Computed values

MnHfTiO5 (Cmc21)
functional: PBE
volume per atom: 12.9 Å³/atom

Pd2CuSi (Cmcm)
functional: r2SCAN
magnetic moment per atom: 0.00 Bohr magnetons per atom

CsSr2GdTe4 (I4/mmm, no. 139)
functional: r2SCAN+rVV10
theoretical Eg (direct): 1.25 eV

RbK2OI (P4/mmm, no. 123)
functional: r2SCAN
crystal density: 3.24 g/cm3
ΔE vs. competing phases: 10 meV per atom
atomisation energy per atom: 2.70 eV atom⁻¹

Ni7Be3Zn2 (P4/mmm, no. 123)
functional: r2SCAN
formation enthalpy: -0.29 eV atom⁻¹

Pb2VMoO6 (P21/c, no. 14)
functional: r2SCAN+U
maximum altermagnetic spin splitting: 0.19 eV
average altermagnetic spin splitting: 0.047 eV
energy gain of the most stable altermagnetic configuration over the lowest non-altermagnetic one: 3.1 meV per magnetic atom

CsFeO2 (I-42d, no. 122)
functional: r2SCAN linear response
spin-wave bandwidth (linear response): 190 meV
θCW (linear response): -1562 K
spin-wave velocity vsw from linear-response theory: 60.5 km s⁻¹

LiMnO4 (Cmcm, no. 63)
functional: HSE06
theoretical Eg (direct): 2.70 eV

ErIrSn (P-62m, no. 189)
functional: PBE
crystal density: 12.61 g/cm3
density of states at the Fermi energy: 0.62 per eV per atom

Sr2Fe4O7N (Cc)
functional: r2SCAN
site magnetic moment (max.): 3.47 μB
magnetic polarization J: 0.00 T
magnetic energy difference ΔE = E_other − EFM (lowest-energy other order): -413 meV per magnetic atom

GdYSc2O6 (Pmc21, no. 26)
functional: PBE
volume per atom: 12.6 Å³/atom

Mo2IrB2 (P4/mbm, no. 127)
functional: the learned potential PET-MAD
energy difference E(lowest other structure found) − E(crystal): -41 meV per atom

half-Heusler LiMgBi
functional: PBE
crystal density: 5.02 g/cm3
atomisation energy per atom: 2.31 eV atom⁻¹

Ta4IrB4 (C2/m, no. 12)
functional: PBE
volume per atom: 11.8 Å³/atom

Li4CaBi2 (R-3m, no. 166)
functional: PBE
formation enthalpy: -0.65 eV atom⁻¹

LiBa4N3 (R3m)
functional: rev-vdW-DF2
formation enthalpy: -0.49 eV atom⁻¹

CsAuF4 (I4/mcm, no. 140)
functional: r2SCAN
crystal density: 5.20 g/cm3
ΔE vs. competing phases: 13 meV per atom
atomisation energy per atom: 3.22 eV atom⁻¹

LiPb2NbO5 (I4mm)
functional: vdW-DF-cx
formation enthalpy: -1.95 eV atom⁻¹

Rb2Au2P2Se6 (C2/m)
functional: r2SCAN+rVV10
crystal density: 5.50 g/cm3
ΔE vs. competing phases: -15 meV per atom
atomisation energy per atom: 3.28 eV atom⁻¹

KBiFe2O5 (C2/c)
functional: r2SCAN+U
theoretical VBM–CBM gap: 3.18 eV
measured: KBiFe2O5 (orthorhombic, brownmillerite family, Pna21): band gap = 1.59 eV (direct)

NaPbBrF2 (I4mm, no. 107)
functional: r2SCAN+rVV10
magnetic moment per atom: 0.00 Bohr magnetons per atom

HfVCN (P4/nmm)
functional: r2SCAN
crystal density: 10.01 g/cm3
ΔE vs. competing phases: 77 meV per atom
atomisation energy per atom: 7.05 eV atom⁻¹
density of states at the Fermi energy: 0.39 per eV per atom

Ba3FeO4 (P63/m, no. 176)
functional: r2SCAN+U
magnetic moment per atom: 0.50 Bohr magnetons per atom

GaTaO4 (Cmmm, no. 65), gap: HSE06, wavelength: 589, thickness: 500
functional: r2SCAN with independent particles and HSE06's gap, at 589 nm
refractive index at 589 nm (for photon energies below the direct gap): 2.14
birefringence at 589 nm (if below the direct band gap): 0.183

Na4TeO5 (I4, no. 79)
functional: r2SCAN+rVV10
magnetic moment per atom: 0.00 Bohr magnetons per atom

CaBi3 (I4/mmm, no. 139)
functional: r2SCAN
magnetic moment per atom: 0.00 Bohr magnetons per atom

SrLaScO4 (C2/m, no. 12)
functional: r2SCAN
volume per atom: 14.8 Å³/atom

HgUSe (I4/mmm, no. 139)
functional: PBE
formation enthalpy: -0.57 eV atom⁻¹

PbBiTe2Br (P63mc)
functional: HSE06
theoretical VBM–CBM gap: 1.71 eV

LiCuNiF6 (P42nm, no. 102)
functional: r2SCAN+U
volume per atom: 10.4 Å³/atom

Rb2AuRhCl6 (Fm-3m, no. 225)
functional: HSEsol
theoretical Eg (direct): 1.59 eV
theoretical E_gap with SO coupling: 0.96 eV
crystal density: 4.65 g/cm3
ΔE vs. competing phases: 97 meV per atom

InNbO4 (P2/c)
functional: HSE06
formation enthalpy: -2.33 eV atom⁻¹